Simulation summary

Compound; System; Theory; Remark; E(adsorbed products) − E(separated reactants) [eV]; Overall energy change of reaction from isolated reactants to isolated products [eV]; Annealed-surface reaction energy, separated reactants to separated products [eV]; Desorption energy E_des of the gas-phase product [eV]
bare ruthenium(0001); "reaction C5H7O2* + NH3 → Hacac + NH2* at a full inhibitor layer of acetylacetone (enol) (bound by Hacac → C5H7O2* + ½ H2; 2.5 per nm²), in-plane cell area 1.57 nm²"; r2SCAN+rVV10; this method missed its lab check on layers' densities and losses; -0.07; 1.22; 1.10; 1.28